An Au-on-Si substitution (AuSi) in 3C-SiC (3C polytype, charge -1, spin 1, about C3v symmetry, nucleus: C with 3 Si at 1.83 to 1.85 Å and 1 Au at 2.14 Å, 2.14 Å from the atom with the most spin, mean of 3 alike) was studied in r²SCAN on HSE06 geometries (remark: the ground state is unsure; in a test radical the isotropic part was over 25% off the all-electron value), where its A_iso(¹³C) equals 27.2 MHz and its ¹³C anisotropic hyperfine parameter b (A∥ = a + 2b) equals 14.5 MHz.

Within r²SCAN on HSE06 geometries, a substitutional Au dopant (AuC) in C (Fd-3m) (charge -1, spin 1, about C3v symmetry, nucleus: C with 4 C at 1.48 to 1.57 Å, 2.55 Å from the atom with the most spin, mean of 3 alike) (remark: in a test radical the isotropic part was over 25% off the all-electron value) is found to have an A_iso(¹³C) of 5.52 MHz and a ¹³C anisotropic hyperfine parameter b (A∥ = a + 2b) of 0.71 MHz.